hexagonal La₂O₃, F_O-V_La associate, charge -3, spin 1/2, on the O site with 4 La at a mean 2.39 Å, about Cs symmetry, nucleus: La with 7 O at 2.31 to 2.72 Å, 3.96 Å from the atom with the most spin, mean of 2 alike | DD-PBE0 on HSE06 geometries (remark: hardly checked against measurements for such a metal; the orbital term is left out, and may be large; the isotropic part lacks core polarization) | ¹³⁹La Fermi contact hyperfine coupling 17.2 MHz | ¹³⁹La dipolar hyperfine term A_dip (A∥ = A_iso + 2A_dip) 0.27 MHz